Computed values

crystal	space group	theory	theoretical band gap [eV]
V$_{3}$O$_{2}$F$_{6}$	P$\bar{1}$, no. 2	HSE	2.1